DFT results

Ti16C5N3 [Cm, no. 8] was studied in r²SCAN, where its shear elastic modulus equals 84 GPa and its elastic modulus equals 215 GPa.